Simulation summary

| Formula | System | Functional | Remark | Result |
|---|---|---|---|---|
| substitutional Sn on Al sites at the Σ3 (112)[1-10] STGB in CsCl-structured RuAl | segregant areal density 1.15 nm^-2 | PBEsol + Landauer transport | the same calculation in r2SCAN missed its lab check on pure metals' clean boundaries; may not be converged | ΔRA relative to the clean boundary -0.014 fΩ m²; specific resistance (resistance × area) 0.609 fΩ m²; electron reflection coefficient R (mean) 45.4 %; Landauer G/A 0.7461 ×10¹⁵ S/m² |
| amorphous InGaZnO4 with a low mass density of 5.24 g cm⁻³ | O atom (neighbours Zn at 1.98 Å (which has 4 O), Zn at 2.04 Å (4 O), In at 2.16 Å (4 O), In at 2.17 Å (5 O); 3.47 Å from the defect) at an O vacancy holding one H (charge -1; as H on metal; the missing O was bonded to 1 In, 1 Ga and 1 Zn; nearest metals Ga at 1.7 Å, Zn at 1.9 Å, Zn at 2.9 Å, In at 3.2 Å and In at 3.6 Å) | HSE06 ΔSCF on r2SCAN geometries | not checked against measurements; a learned potential made the glass; it may ionize in a larger cell; metals trap two of the electrons, and in HSE06 such forms are almost never as stable as charge +1; without the cell's charged background, about 0.2 eV higher per unit of positive charge | O 1s BE shift vs. mean O BE of the defect-free film -1.12 eV |
| clean anatase TiO2(101) surface | ordered monolayer of the alcohol C4H10O (R-OH → RO* + H*, R = butyl, H* on a surface anion), molecules packed at 3.45 per nm², 2 to a cell | r2SCAN+rVV10 on rev-vdW-DF2 geometries | not checked against measurements; protons moved, so the layer isn't quite the equation's product | average reaction energy per adsorbate (uncoated surface and gas as reference, negative = favourable) -1.34 eV |
| freestanding Ga2O3 membrane with (-201) faces and 10 cation layers, taken from the β polymorph (C2/m) | indices defined for lattice constants 12.2, 3.0, 5.8 Å, nothing adsorbed | r2SCAN+rVV10 | this method missed its lab check | relative change in interlayer spacing from the bulk value for cation layers 1 and 2 (layer 1 at the surface, mean of the two faces) -26.4 %; relative change in interlayer spacing from the bulk value for cation layers 2 and 3 (layer 1 at the surface, mean of the two faces) 5.9 %; relative change in interlayer spacing from the bulk value for cation layers 3 and 4 (layer 1 at the surface, mean of the two faces) 0.3 %; relative change in interlayer spacing from the bulk value for cation layers 4 and 5 (layer 1 at the surface, mean of the two faces) -0.4 %; relative change in interlayer spacing from the bulk value for cation layers 5 and 6 (layer 1 at the surface, mean of the two faces) -0.2 % |